{"formula": "N2Zn3", "sg": "R-3c", "xc": "N12", "elastic stiffness c33 [GPa]": 180.0, "elastic stiffness c44 [GPa]": 42.95, "isotropic Poisson ratio (VRH)": 0.345, "speed of sound (longitudinal, polycrystalline) [km s⁻¹]": 5.707, "aggregate shear-wave velocity VS [km s⁻¹]": 2.778, "Debye characteristic temperature from elastic data [K]": 416.0}
{"formula": "YIn2AlN4", "sg": "P4/mmm", "xc": "DFT-PBEsol", "elastic stiffness c33 [GPa]": 309.3, "elastic stiffness c44 [GPa]": 131.7, "isotropic Poisson ratio (VRH)": 0.233, "speed of sound (longitudinal, polycrystalline) [km s⁻¹]": 7.064, "aggregate shear-wave velocity VS [km s⁻¹]": 4.170, "Debye characteristic temperature from elastic data [K]": 596.5}
{"formula": "NiCu6", "sg": "R-3", "xc": "DFT-r2SCAN", "elastic stiffness c33 [GPa]": 304.4, "elastic stiffness c44 [GPa]": 54.28, "isotropic Poisson ratio (VRH)": 0.336, "speed of sound (longitudinal, polycrystalline) [km s⁻¹]": 5.274, "aggregate shear-wave velocity VS [km s⁻¹]": 2.623, "Debye characteristic temperature from elastic data [K]": 391.1}
{"formula": "LaIrPtSi2", "sg": "P4/nmm", "xc": "DFT-PBEsol", "elastic stiffness c33 [GPa]": 255.8, "elastic stiffness c44 [GPa]": 93.09, "isotropic Poisson ratio (VRH)": 0.285, "speed of sound (longitudinal, polycrystalline) [km s⁻¹]": 5.091, "aggregate shear-wave velocity VS [km s⁻¹]": 2.790, "Debye characteristic temperature from elastic data [K]": 356.7}
{"formula": "BiCs2Na", "sg": "P6_3/mmc", "xc": "DFT-HSE06", "elastic stiffness c33 [GPa]": 11.71, "elastic stiffness c44 [GPa]": 6.73, "isotropic Poisson ratio (VRH)": 0.239, "speed of sound (longitudinal, polycrystalline) [km s⁻¹]": 2.060, "aggregate shear-wave velocity VS [km s⁻¹]": 1.206, "Debye characteristic temperature from elastic data [K]": 109.1}
{"formula": "SrNiBr6", "sg": "R-3", "xc": "DFT-HSE06", "elastic stiffness c33 [GPa]": 39.87, "elastic stiffness c44 [GPa]": 10.82}
{"formula": "Lu5Ru4In", "sg": "P4/mmm", "xc": "DFT-HSE06", "elastic stiffness c33 [GPa]": 143.6, "elastic stiffness c44 [GPa]": 53.75, "isotropic Poisson ratio (VRH)": 0.271, "speed of sound (longitudinal, polycrystalline) [km s⁻¹]": 3.929, "aggregate shear-wave velocity VS [km s⁻¹]": 2.202, "Debye characteristic temperature from elastic data [K]": 269.8}
{"formula": "Hf8Si", "sg": "I4/mmm", "xc": "DFT-PBEsol", "elastic stiffness c33 [GPa]": 157.9, "elastic stiffness c44 [GPa]": 74.59, "isotropic Poisson ratio (VRH)": 0.313, "speed of sound (longitudinal, polycrystalline) [km s⁻¹]": 3.735, "aggregate shear-wave velocity VS [km s⁻¹]": 1.950, "Debye characteristic temperature from elastic data [K]": 238.2}
{"formula": "AsRuSr", "sg": "P4/nmm", "xc": "HSE06+D3(BJ)", "elastic stiffness c33 [GPa]": 20.48, "elastic stiffness c44 [GPa]": 32.73, "isotropic Poisson ratio (VRH)": 0.145, "speed of sound (longitudinal, polycrystalline) [km s⁻¹]": 3.738, "aggregate shear-wave velocity VS [km s⁻¹]": 2.409, "Debye characteristic temperature from elastic data [K]": 279.0}
{"formula": "Br6Na2Pd", "sg": "R-3", "xc": "r²SCAN+D3(BJ)", "elastic stiffness c33 [GPa]": 22.72, "elastic stiffness c44 [GPa]": 9.61, "isotropic Poisson ratio (VRH)": 0.284}
{"formula": "Mg6O2SiSn", "sg": "P4/mmm", "xc": "DFT-r2SCAN", "elastic stiffness c33 [GPa]": 160.8, "elastic stiffness c44 [GPa]": 64.90, "isotropic Poisson ratio (VRH)": 0.210, "speed of sound (longitudinal, polycrystalline) [km s⁻¹]": 6.911, "aggregate shear-wave velocity VS [km s⁻¹]": 4.189, "Debye characteristic temperature from elastic data [K]": 553.6}
{"formula": "BaH6MgSr", "sg": "P3m1", "xc": "DFT-PBEsol", "elastic stiffness c33 [GPa]": 87.06, "elastic stiffness c44 [GPa]": 36.85, "isotropic Poisson ratio (VRH)": 0.182, "speed of sound (longitudinal, polycrystalline) [km s⁻¹]": 5.007, "aggregate shear-wave velocity VS [km s⁻¹]": 3.120, "Debye characteristic temperature from elastic data [K]": 439.5}
{"formula": "Cs2HgRb2Sb2", "sg": "R-3m", "case": "cell parameters taken from Cs2K2HgSb2", "xc": "DFT-PBEsol", "elastic stiffness c33 [GPa]": 31.30, "elastic stiffness c44 [GPa]": 3.39, "isotropic Poisson ratio (VRH)": 0.327, "speed of sound (longitudinal, polycrystalline) [km s⁻¹]": 2.188, "aggregate shear-wave velocity VS [km s⁻¹]": 1.111, "Debye characteristic temperature from elastic data [K]": 101.6}
{"formula": "CSe2", "sg": "P4_2/mnm", "xc": "vdW-DF-cx", "elastic stiffness c33 [GPa]": 6.09, "elastic stiffness c44 [GPa]": 2.66, "isotropic Poisson ratio (VRH)": 0.308}
{"formula": "CrN2", "sg": "P-6m2", "xc": "vdW-DF", "elastic stiffness c33 [GPa]": 1083, "elastic stiffness c44 [GPa]": 222.4, "isotropic Poisson ratio (VRH)": 0.208, "speed of sound (longitudinal, polycrystalline) [km s⁻¹]": 10.54, "aggregate shear-wave velocity VS [km s⁻¹]": 6.403, "Debye characteristic temperature from elastic data [K]": 1043}
{"formula": "TaZn3", "sg": "I4/mmm", "xc": "DFT-r2SCAN", "elastic stiffness c33 [GPa]": 174.0, "elastic stiffness c44 [GPa]": 63.12, "isotropic Poisson ratio (VRH)": 0.314, "speed of sound (longitudinal, polycrystalline) [km s⁻¹]": 4.530, "aggregate shear-wave velocity VS [km s⁻¹]": 2.361, "Debye characteristic temperature from elastic data [K]": 319.8}
{"formula": "chalcopyrite BeCN2", "xc": "DFT-HSE06", "elastic stiffness c33 [GPa]": 616.3, "elastic stiffness c44 [GPa]": 413.8, "isotropic Poisson ratio (VRH)": 0.149, "speed of sound (longitudinal, polycrystalline) [km s⁻¹]": 15.11, "aggregate shear-wave velocity VS [km s⁻¹]": 9.708, "Debye characteristic temperature from elastic data [K]": 1744}
{"formula": "Au4W", "sg": "I4/m", "xc": "DFT-PBEsol", "elastic stiffness c33 [GPa]": 236.3, "elastic stiffness c44 [GPa]": 44.45, "isotropic Poisson ratio (VRH)": 0.412, "speed of sound (longitudinal, polycrystalline) [km s⁻¹]": 3.645, "aggregate shear-wave velocity VS [km s⁻¹]": 1.409, "Debye characteristic temperature from elastic data [K]": 186.5}
{"formula": "Sc5Ag4Al", "sg": "P4/mmm", "xc": "DFT (LDA)", "elastic stiffness c33 [GPa]": 123.4, "elastic stiffness c44 [GPa]": 57.75, "isotropic Poisson ratio (VRH)": 0.331, "speed of sound (longitudinal, polycrystalline) [km s⁻¹]": 4.928, "aggregate shear-wave velocity VS [km s⁻¹]": 2.478, "Debye characteristic temperature from elastic data [K]": 312.4}
{"formula": "LiPd8", "sg": "I4/mmm", "xc": "DFT-PBEsol", "elastic stiffness c33 [GPa]": 225.3, "elastic stiffness c44 [GPa]": 90.55, "isotropic Poisson ratio (VRH)": 0.340, "speed of sound (longitudinal, polycrystalline) [km s⁻¹]": 4.845, "aggregate shear-wave velocity VS [km s⁻¹]": 2.386, "Debye characteristic temperature from elastic data [K]": 329.0}
{"formula": "Pb2ZrO6", "sg": "P-3m1", "xc": "DFT-PBEsol", "elastic stiffness c33 [GPa]": 142.5, "elastic stiffness c44 [GPa]": 107.7, "isotropic Poisson ratio (VRH)": 0.327, "speed of sound (longitudinal, polycrystalline) [km s⁻¹]": 5.074, "aggregate shear-wave velocity VS [km s⁻¹]": 2.571, "Debye characteristic temperature from elastic data [K]": 374.1}
{"formula": "BCd2FO3", "sg": "R-3c", "xc": "B3LYP", "elastic stiffness c33 [GPa]": 66.39, "elastic stiffness c44 [GPa]": 2.71, "isotropic Poisson ratio (VRH)": 0.425}
{"formula": "TiNbSi2As2", "sg": "P4mm", "xc": "DFT-HSE06", "elastic stiffness c33 [GPa]": 337.1, "elastic stiffness c44 [GPa]": 91.07, "isotropic Poisson ratio (VRH)": 0.213, "speed of sound (longitudinal, polycrystalline) [km s⁻¹]": 7.056, "aggregate shear-wave velocity VS [km s⁻¹]": 4.261, "Debye characteristic temperature from elastic data [K]": 560.6}
{"formula": "Ge9Sn", "sg": "I-4", "xc": "GFN1-xTB (tight binding)", "elastic stiffness c33 [GPa]": 104.2, "elastic stiffness c44 [GPa]": 38.67, "isotropic Poisson ratio (VRH)": 0.299, "calculated Vickers hardness (empirical relation) [GPa]": 4.927, "speed of sound (longitudinal, polycrystalline) [km s⁻¹]": 4.701, "aggregate shear-wave velocity VS [km s⁻¹]": 2.519}